Computed values

formula	symmetry	functional	remark	result
C15H17BrN2O4	P21	r²SCAN+rVV10	-	shortest H–N bond length 1.02 Å; shortest C–H bond length 1.08 Å; shortest C–O bond length 1.21 Å; shortest C–N bond length 1.36 Å; smallest carbon–carbon separation d$_{min}$ 1.39 Å; shortest C–Br bond length 1.98 Å
HoMnTeO$_6$	No. 15	HSE06	4f levels left out	computed direct gap E$_g$^dir 3.20 eV; computed energy gap including spin-orbit interaction 3.18 eV